When a substitutional Ru impurity at a lattice site 4.4 Å beneath the (111) surface of Ir is calculated with r2SCAN+rVV10 on rescaled rev-vdW-DF2 geometries (remark: the same calculation in rev-vdW-DF2 missed its lab check on pure metals), the E_sub (Ru replacing Ir, solid Ru and Ir as references) is -0.18 eV.

We ran rev-vdW-DF2 on I in place of one Al atom in the top plane of the Al-terminated Al3Ta(110) surface (I relaxes off the site) (remark: this method missed its lab check on pure metals) and found that its I-for-Al substitutional energy with μ(I) = E(HI, gas) − ½E(H2, gas) and μ(Al) = E(solid Al) per atom is -0.50 eV and its segregation energy relative to the equivalent site 5.3 Å below the surface (negative if this site is favored) is -4.32 eV.

When Hf in place of one Si atom 0.5 Å below the Si-terminated tetragonal MoSi2(112) surface is calculated with RPBE on rescaled rev-vdW-DF2 geometries (remark: the same calculation in rev-vdW-DF2 missed its lab check on pure metals), the E_sub (Hf replacing Si, solid Hf and Si as references) is 0.12 eV and the segregation energy relative to the equivalent site 4.4 Å below the surface (negative if this site is favored) is -1.04 eV.

We ran RPBE on rescaled rev-vdW-DF2 geometries on Cu in place of one Ru atom 2.1 Å below the Ru(0001) surface (remark: the same calculation in rev-vdW-DF2 missed its lab check on pure metals) and found that its E_sub (Cu replacing Ru, solid Cu and Ru as references) is 0.90 eV and its segregation energy relative to the equivalent site 4.2 Å below the surface (negative if this site is favored) is 0.12 eV.

We ran r2SCAN+rVV10 on rescaled rev-vdW-DF2 geometries on Zn in place of one Mo atom 4.0 Å below the stepped Mo(321) surface (remark: the same calculation in rev-vdW-DF2 missed its lab check on pure metals) and found that its E_sub (Zn replacing Mo, solid Zn and Mo as references) is 0.54 eV.

We ran RPBE on rescaled rev-vdW-DF2 geometries on a single Cl-for-Al substitution 2.5 Å under the mixed Al–Sc termination of Al3Sc(111) (remark: the same calculation in rev-vdW-DF2 missed its lab check on pure metals) and found that its Cl-for-Al substitutional energy with μ(Cl) = E(HCl, gas) − ½E(H2, gas) and μ(Al) = E(solid Al) per atom is 1.77 eV and its segregation energy relative to the equivalent site 4.9 Å below the surface (negative if this site is favored) is -0.32 eV.

When substitutional C at the Si site 2.5 Å below the Ni/Si-terminated NiSi(111) surface (cell edges b₀ < a₀ < c₀) is calculated with BEEF-vdW on rescaled rev-vdW-DF2 geometries (remark: the same calculation in rev-vdW-DF2 missed its lab check on pure metals; metastable, as a structure with a displaced host atom lies lower), the C-on-Si formation energy E_form (chemical potentials: gas-phase CH4 − 2 H2 for C, elemental solid for Si) is 4.21 eV and the segregation energy relative to the equivalent site 4.9 Å below the surface (negative if this site is favored) is -0.19 eV.

When the Al-terminated RuAl(100) slab with one P atom substituted for Al in its uppermost atomic plane is calculated with BEEF-vdW on rescaled rev-vdW-DF2 geometries (remark: the same calculation in rev-vdW-DF2 missed its lab check on pure metals), the reaction energy of P-for-Al substitution by PH3 gas, with 3/2 H2(g) and solid Al as by-products is -0.22 eV and the segregation energy relative to the equivalent site 5.8 Å below the surface (negative if this site is favored) is -0.03 eV.

When substitutional O on one Si site 4.4 Å below the Si-terminated C54-TiSi2(111) surface (c > b > a cell setting, O does not stay on the site when relaxed) is calculated with r2SCAN+rVV10 on rescaled rev-vdW-DF2 geometries (remark: the same calculation in rev-vdW-DF2 missed its lab check on pure metals; the clean surface is partly reconstructed), the E_sub (O from H2O(g) − H2(g), Si to Si(s)) is 1.62 eV.

When Mo in place of one Pd atom in the top plane of the Pd(100) surface is calculated with r2SCAN+rVV10 on rescaled rev-vdW-DF2 geometries (remark: the same calculation in rev-vdW-DF2 missed its lab check on pure metals), the E_sub (Mo replacing Pd, solid Mo and Pd as references) is -0.25 eV and the segregation energy relative to the equivalent site 3.9 Å below the surface (negative if this site is favored) is 1.03 eV.

We ran BEEF-vdW on rescaled rev-vdW-DF2 geometries on Al in place of one Si atom in the top plane of the Si-terminated ZrSi2(021) surface (axes c < a < b) (remark: the same calculation in rev-vdW-DF2 missed its lab check on pure metals) and found that its E_sub (Al replacing Si, solid Al and Si as references) is 0.53 eV and its segregation energy relative to the equivalent site 5.6 Å below the surface (negative if this site is favored) is 0.01 eV.

When Ti in place of one Cu atom 3.5 Å below the Al-terminated θ-CuAl2(001) surface is calculated with r2SCAN+rVV10 on rescaled rev-vdW-DF2 geometries (remark: the same calculation in rev-vdW-DF2 missed its lab check on pure metals), the E_sub (Ti replacing Cu, solid Ti and Cu as references) is 1.53 eV.

When a single substitutional Ti impurity in the surface plane of Cu(100) is calculated with rev-vdW-DF2 (remark: this method missed its lab check on pure metals; magnetic, but relaxed without spin), the E_sub (Ti replacing Cu, solid Ti and Cu as references) is 0.58 eV and the segregation energy relative to the equivalent site 5.4 Å below the surface (negative if this site is favored) is 0.51 eV.

When the Si-terminated PtSi(011) slab with one Ru atom substituted for Si in its uppermost atomic plane (axis convention b < a < c, Ru relaxes away from the substitutional site) is calculated with BEEF-vdW on rescaled rev-vdW-DF2 geometries (remark: the same calculation in rev-vdW-DF2 missed its lab check on pure metals), the E_sub (Ru replacing Si, solid Ru and Si as references) is 1.99 eV and the segregation energy relative to the equivalent site 5.1 Å below the surface (negative if this site is favored) is -0.33 eV.

We ran BEEF-vdW on rescaled rev-vdW-DF2 geometries on P_Rh in RhSi(011) (structure type MnP, Si termination, depth 3.3 Å) (cell edges b₀ < a₀ < c₀) (remark: the same calculation in rev-vdW-DF2 missed its lab check on pure metals; a whole plane shifted sideways, so it may depend on the slab's size) and found that its reaction energy of P-for-Rh substitution by PH3 gas, with 3/2 H2(g) and solid Rh as by-products is 2.76 eV.

We ran rev-vdW-DF2 on Br in place of one Al atom 4.2 Å below the Al/Ni-terminated NiAl(110) surface (remark: this method missed its lab check on pure metals) and found that its Br-for-Al substitutional energy with μ(Br) = E(HBr, gas) − ½E(H2, gas) and μ(Al) = E(solid Al) per atom is 4.16 eV.

We ran rev-vdW-DF2 on a single Ni-for-Al substitution 4.3 Å under the mixed Al–Rh termination of RhAl(110) (remark: this method missed its lab check on pure metals) and found that its Ni-for-Al replacement energy (reference states: ferromagnetic solid for Ni, elemental solid for Al) is 2.18 eV.

When Ru in place of one Rh atom 4.0 Å below the Rh(110) surface is calculated with rev-vdW-DF2 (remark: this method missed its lab check on pure metals), the E_sub (Ru replacing Rh, solid Ru and Rh as references) is 0.00 eV and the segregation energy relative to the equivalent site 5.2 Å below the surface (negative if this site is favored) is -0.02 eV.

When Ga in place of one Co atom 3.8 Å below the Si-terminated CoSi2(111) surface is calculated with r2SCAN+rVV10 on rescaled rev-vdW-DF2 geometries (remark: the same calculation in rev-vdW-DF2 missed its lab check on pure metals; the thin clean slab is slightly more stable with its upper planes slid), the Ga_Co defect formation energy with chemical potentials from gas-phase GaH3 minus 3/2 H2 for Ga and the ferromagnetic elemental solid for Co is 0.55 eV.

We ran r2SCAN+rVV10 on rescaled rev-vdW-DF2 geometries on S_Ti in γ-TiAl(110) (Al termination, site depth 1.3 Å) (planes indexed using the cell with four atoms) (remark: the same calculation in rev-vdW-DF2 missed its lab check on pure metals; the slab may have a lower magnetic state) and found that its E_sub (S from H2S(g) − H2(g), Ti to Ti(s)) is 0.06 eV and its segregation energy relative to the equivalent site 4.2 Å below the surface (negative if this site is favored) is -0.29 eV.

When tantalum substituting for a single nickel atom 3.8 Å beneath the nickel-terminated (100) surface of delta-Ni2Si (cell edges b₀ < a₀ < c₀) is calculated with r2SCAN+rVV10 on rescaled rev-vdW-DF2 geometries (remark: the same calculation in rev-vdW-DF2 missed its lab check on pure metals; the clean slab may be magnetic; a whole plane shifted sideways, so it may depend on the slab's size), the reaction energy for substituting Ta for Ni, consuming solid Ta and forming ferromagnetic solid Ni is 1.52 eV.

We ran BEEF-vdW on rescaled rev-vdW-DF2 geometries on one carbon atom incorporated on the silicon sublattice of ScSi at 0.4 Å below the scandium-terminated (010) face (axes c < a < b) (remark: the same calculation in rev-vdW-DF2 missed its lab check on pure metals) and found that its C-on-Si formation energy E_form (chemical potentials: gas-phase CH4 − 2 H2 for C, elemental solid for Si) is 3.25 eV.

When Rh_Ti substitutional defect in amorphous Ti38B25N37 (averaged over the different sites) is calculated with RPBE on r2SCAN geometries (remark: not checked against measurements; a learned potential made the glass), the E_f of the substitutional defect relative to bulk Rh and bulk Ti is 2.28 eV.

When the Si-terminated IrSi(011) slab with one O atom substituted for Si in its uppermost atomic plane (axis convention b < a < c, O relaxes away from the substitutional site) is calculated with RPBE on rescaled rev-vdW-DF2 geometries (remark: the same calculation in rev-vdW-DF2 missed its lab check on pure metals; a whole plane shifted sideways, so it may depend on the slab's size), the E_sub (O from H2O(g) − H2(g), Si to Si(s)) is 3.07 eV and the segregation energy relative to the equivalent site 4.5 Å below the surface (negative if this site is favored) is -2.08 eV.